[optB88-vdW//r²SCAN+rVV10] pristine W(110), reaction Zr(NMe2)4 → Zr(NMe2)3* + NMe2* (Zr(NMe2)4 = tetrakis(dimethylamido)zirconium) at a full inhibitor layer of aniline (bound by aniline → C6H6N* + ½ H2; 2.7 per nm²), 1.48 nm² cell (remark: not checked against measurements; an unconfirmed saddle): saddle-point energy relative to the isolated reactants = 1.00 eV, activation barrier from the adsorbed state = 2.17 eV, change in transition-state energy on inhibition, inhibited minus uninhibited, most favourable site on each surface = 4.12 eV
[rev-vdW-DF2//r²SCAN+rVV10] clean TiN (100) facet, reaction MoO2Cl2 → MoO2Cl* + Cl* at a full inhibitor layer of hexafluoroacetylacetone (enol) (bound by Hhfac → C5HO2F6* + ½ H2; 2.8 per nm²), 1.78 nm² cell (remark: not checked against measurements; its electronic state is in doubt; the top may be a constrained point on the way into the layer): saddle-point energy relative to the isolated reactants = 1.09 eV, change in transition-state energy on inhibition, inhibited minus uninhibited, most favourable site on each surface = 4.34 eV
[ωB97M-V//r²SCAN+rVV10] a-HfO2 with a surface OH coverage of 6.7 per nm², reaction O-H* + Hf(NMe2)4 → O-Hf(NMe2)3* + HNMe2 (Hf(NMe2)4 = tetrakis(dimethylamido)hafnium) at a full inhibitor layer of 1-hexyne (bound by BuCCH + OH* → C6H9* + H2O; 5.0 per nm²), less one molecule per cell,, 1.19 nm² cell (remark: not checked against measurements; a surface atom is drawn up, over an unknown barrier; an unconfirmed saddle; one patch of a glass that a learned potential made): saddle-point energy relative to the isolated reactants = 0.63 eV, activation barrier from the adsorbed state = 1.63 eV, change in transition-state energy on inhibition, inhibited minus uninhibited, most favourable site on each surface = 2.75 eV
[optB88-vdW//r²SCAN+rVV10] bare Ru(0001), reaction Ru(EtCp)2 → C14H17Ru* + H* (by C-H scission; Ru(EtCp)2 = bis(ethylcyclopentadienyl)ruthenium) at a full inhibitor layer of (tert-butyl)(dimethylamino)dimethylsilane (bound by SiMe2(tBu)(NMe2) → SiC8H20N* + ½ H2; 1.9 per nm²), 1.57 nm² cell (remark: not checked against measurements; an unconfirmed saddle; the inhibitors move aside, over an unknown barrier): saddle-point energy relative to the isolated reactants = 1.18 eV, activation barrier from the adsorbed state = 2.24 eV, change in transition-state energy on inhibition, inhibited minus uninhibited, most favourable site on each surface = 2.86 eV
[rev-vdW-DF2//r²SCAN+rVV10] amorphous Al2O3 with 7.2 OH per nm², reaction O-H* + MoO2Cl2 → O-MoO2Cl* + HCl at a full inhibitor layer of (dimethylamino)dimethyl(octyl)silane (bound by SiMe2(nOct)(NMe2) + H* → SiC10H23* + C2H7N; 2.7 per nm²), less one molecule per cell,, 1.11 nm² cell (remark: not checked against measurements; one patch of a glass that a learned potential made; the slab has a lower form; the top may be a constrained point on the way into the layer): saddle-point energy relative to the isolated reactants = -0.31 eV
[r²SCAN+rVV10] methylated amorphous SiO2 (a model of SiOCH), with 2.8 Si-CH3 and 1.4 OH per nm², reaction O-H* + Ru(tmm)(CO)3 → O-Ru(CO)3(tmm·H)* (Ru(tmm)(CO)3 = tricarbonyl(trimethylenemethane)ruthenium) at a full inhibitor layer of (tert-butyl)(dimethylamino)dimethylsilane (bound by SiMe2(tBu)(NMe2) + H* → SiC6H15* + C2H7N; 0.7 per nm²), 1.45 nm² cell (remark: not checked against measurements; one patch of a glass that a learned potential made; the slab may have a lower form): saddle-point energy relative to the isolated reactants = 1.21 eV, activation barrier from the adsorbed state = 1.78 eV, change in transition-state energy on inhibition, inhibited minus uninhibited, most favourable site on each surface = 0.75 eV, adsorbed-product state energy with respect to the isolated reactants = 0.27 eV
[HSE06-D3(BJ)//r²SCAN+rVV10] Mo native oxide, modeled as a-MoO3 with 4.1 OH/nm², reaction Ru(tmm)(CO)3 → Ru(tmm)(CO)2* + CO (Ru(tmm)(CO)3 = tricarbonyl(trimethylenemethane)ruthenium) at a full inhibitor layer of butylphosphonic acid (bound by BuPO3H2 + OH* → PC4H10O3* + H2O; 3.4 per nm²), less one molecule per cell,, 1.46 nm² cell (remark: not checked against measurements; a structure isn't fully relaxed; from a constrained structure, not a true saddle; one patch of a glass that a learned potential made; the reference layer relaxed to a lower form): saddle-point energy relative to the isolated reactants = 1.89 eV, activation barrier from the adsorbed state = 2.49 eV, change in transition-state energy on inhibition, inhibited minus uninhibited, most favourable site on each surface = 0.86 eV
[r²SCAN+rVV10] wurtzite CoO(0001) with 5.7 bridging OH per nm² (a model of cobalt's native oxide), reaction [C6H5N]H* + MoO2Cl2 → [C6H5N]MoOCl2(OH)* at a full inhibitor layer of aniline (bound by aniline + OH* → C6H6N* + H2O; 3.6 per nm²), 1.40 nm² cell (remark: not checked against measurements; an unconfirmed saddle; its electronic state is in doubt): saddle-point energy relative to the isolated reactants = 0.06 eV, activation barrier from the adsorbed state = 2.01 eV
[r²SCAN+rVV10] pristine Cu(111), reaction RuO4 → RuO4* (between the inhibitors) at a full inhibitor layer of octylphosphonic acid (bound by OctPO3H2 → PC8H18O3* + ½ H2; 5.4 per nm²), less one molecule per cell,, 1.48 nm² cell (remark: not checked against measurements; the inhibitors move aside, over an unknown barrier; the reference layer relaxed to a lower form; the top may be a constrained point on the way into the layer): saddle-point energy relative to the isolated reactants = -0.30 eV, activation barrier from the adsorbed state = 0.31 eV
[optB88-vdW//r²SCAN+rVV10] Si(100)-(2×1), with one NH2 and one H on each dimer, and every NH2 on the same side of the row, reaction N-H* + MoCl5 → N-MoCl4* + HCl, 1.18 nm² cell (remark: r2SCAN+rVV10 missed its lab check on barriers; a higher saddle may lie on the way; the saddle covers only part of the step; the saddle may be that of another motion): saddle-point energy relative to the isolated reactants = -1.27 eV
[HSE06-D3(BJ)//r²SCAN+rVV10] a-InGaZnO4 with a surface OH coverage of 6.9 per nm², reaction O-H* + MoOCl4 → O-MoOCl3* + HCl, 1.16 nm² cell (remark: r2SCAN+rVV10 missed its lab check on barriers; a higher saddle may lie on the way; an unconfirmed saddle; one patch of a glass that a learned potential made; the slab has a lower form): saddle-point energy relative to the isolated reactants = -0.91 eV